{"compound": "substitutional defect Sn_Mo in an unsupported 2H-MoTe2 sheet one monolayer thick", "method": "HSE06", "remark": "such sites, shapes and spins missed their lab check", "distance from the Sn atom to its nearest neighbour, Te (charge -2) [Å]": 2.87, "Bader charge of the Sn atom (charge -2) [e]": 0.96}